Compound; System; Theory; Remark; Result
the reaction H2* → 2 H* on Mo(321) precovered with 1.8 C6H6 per nm²; 1.67 nm² cell; rev-vdW-DF2; "this method missed its lab check on clean surfaces' barriers; it may split as it lands"; activation barrier from the adsorbed reactant 0.02 eV
reaction Rh(acac)(cod)* → Rh(CH3C(O)CHC(CH2)O)(cod)* + H* on Rh(111) precovered with 11.4 Al per nm²; 1.57 nm² cell, acac: acetylacetonate, cod: 1,5-cyclooctadiene; optB88-vdW//rev-vdW-DF2; "the same calculation in rev-vdW-DF2 missed its lab check on clean surfaces' barriers; a bond is so stretched that an adsorbate may be little more than its pieces; the layer has a lower arrangement that the search missed; the surface itself rearranges; the search may have missed a lower arrangement of the layer"; activation barrier from the adsorbed reactant 1.65 eV
H2O* → OH* + H* on Ru(0001) precovered with 1.3 cod nm⁻²; 1.59 nm² cell, cod: 1,5-cyclooctadiene; RPBE//rev-vdW-DF2; -; "activation barrier from the adsorbed reactant 0.73 eV; reverse activation barrier from the separately adsorbed products 1.01 eV"
H abstraction from the hfac ligand, Ir(hfac)(CO)2* → Ir(CF3C(O)CC(CF3)O)(CO)2* + H*, on O-covered Ir(211) (7.7 nm⁻²); 1.82 nm² cell, hfac: hexafluoroacetylacetonate; RPBE//rev-vdW-DF2; "the barrier may be far too high, as the path may not begin at the reactant's lowest pose; the reactant is unbound in this method, so this means little"; activation barrier from the adsorbed reactant 3.90 eV
RuCl2(CO)3* dissociation to RuCl(CO)3* + Cl* on the (100) face of Al-terminated RuAl carrying 5.6 CH3 per nm²; cell cross-section 1.07 nm^2; rev-vdW-DF2; "this method missed its lab check on clean surfaces' barriers; the layer rearranges into a higher form than its reference, and a lower one may exist"; activation barrier from the adsorbed reactant 0.48 eV
the reaction SiH3Cl* → SiH3* + Cl* on Si-terminated CoSi2(111) precovered with 3.4 acac per nm²; 1.49 nm² cell, acac: acetylacetonate; rev-vdW-DF2; "this method missed its lab check on clean surfaces' barriers; the layer has a lower arrangement that the search missed; the surface itself rearranges; the layer rearranges into a higher form than its reference, and a lower one may exist; only an estimate, as no saddle converged"; "activation barrier from the adsorbed reactant 0.64 eV; energy of the transition state relative to the gas-phase reactant 0.41 eV"